{"compound": "Co4Mn3NiB4", "space_group": "Amm2", "method": "PBEsol+DMFT", "highest long-lived on-site d-electron moment in the paramagnetic (PM) phase [μB]": 1.884, "maximum equal-time d-shell moment [μB]": 2.604}
{"compound": "MnCo3", "space_group": "R-3m", "method": "PBEsol+DMFT", "highest long-lived on-site d-electron moment in the paramagnetic (PM) phase [μB]": 2.975, "maximum equal-time d-shell moment [μB]": 3.310}
{"compound": "Mg2NiO3", "space_group": "Immm", "system": "-1% strain applied along the [100] axis", "method": "PBEsol+DMFT", "highest long-lived on-site d-electron moment in the paramagnetic (PM) phase [μB]": 1.881, "maximum equal-time d-shell moment [μB]": 1.911}
{"compound": "NbCoNiAl", "space_group": "F-43m", "method": "PBEsol+DMFT", "highest long-lived on-site d-electron moment in the paramagnetic (PM) phase [μB]": 0.482, "maximum equal-time d-shell moment [μB]": 1.721, "quasi-particle mass in units of the bare band mass": 1.573}
{"compound": "TiSe2", "space_group": "P42/mnm", "method": "PBEsol+DMFT", "highest long-lived on-site d-electron moment in the paramagnetic (PM) phase [μB]": 0.063, "maximum equal-time d-shell moment [μB]": 1.499, "quasi-particle mass in units of the bare band mass": 1.102}
{"compound": "HfRh2Zn", "space_group": "Immm", "method": "PBEsol+DMFT", "highest long-lived on-site d-electron moment in the paramagnetic (PM) phase [μB]": 0.000, "maximum equal-time d-shell moment [μB]": 1.155, "quasi-particle mass in units of the bare band mass": 1.040}
{"compound": "Ni5AuSn6", "space_group": "R-3", "system": "-1.5% (0001) biaxial strain", "method": "PBEsol+DMFT", "highest long-lived on-site d-electron moment in the paramagnetic (PM) phase [μB]": 0.074, "maximum equal-time d-shell moment [μB]": 0.969, "quasi-particle mass in units of the bare band mass": 1.207}
{"compound": "MnNi2AuN", "space_group": "P4/mmm", "method": "PBEsol+DMFT", "highest long-lived on-site d-electron moment in the paramagnetic (PM) phase [μB]": 3.605, "maximum equal-time d-shell moment [μB]": 3.758}